At the r2SCAN+rVV10 level, MnTi₅S₁₀ in P-3m1, No. 164 shows a formation energy from the elements of -1.47 eV atom⁻¹. At the r2SCAN level, Ca₃Mg₂Rh in C2/c, No. 15 shows a formation energy from the elements of -0.18 eV atom⁻¹. Experiment gives LaSb (NaCl type, Fm-3m) a formation enthalpy of -70.8 kcal/mol. According to r2SCAN+rVV10, LaSb in P4/mmm, No. 123 has a formation energy from the elements of -1.23 eV atom⁻¹. According to r2SCAN, Ba₂Ag₃InSn₄ in P-4m2, No. 115 has a formation energy from the elements of -0.45 eV atom⁻¹. According to r2SCAN+rVV10, C26H22Br2N2O4 in P-1 has a formation energy from the elements of -0.16 eV atom⁻¹. According to r2SCAN+rVV10, Cs3La3UTe8 in R-3m has a formation energy from the elements of -1.58 eV atom⁻¹. At the r2SCAN level, CeAs₂P₃ in P2₁/m, No. 11 shows a formation energy from the elements of -0.61 eV atom⁻¹. According to r2SCAN+rVV10, Tl3Sc2USe6 in C2/m has a formation energy from the elements of -1.36 eV atom⁻¹. At the r2SCAN level, Zr₂V₁₂P₇ in P-6, No. 174 shows a formation energy from the elements of -0.98 eV atom⁻¹. At the r2SCAN level, LaNi₄Sn in Cmmm, No. 65 shows a formation energy from the elements of -0.33 eV atom⁻¹. According to r2SCAN, MgAu₆Al₅ in Cmmm, No. 65 has a formation energy from the elements of -0.33 eV atom⁻¹. According to r2SCAN+rVV10, C13H9N7O8S2Zn in C2/c has a formation energy from the elements of -0.24 eV atom⁻¹.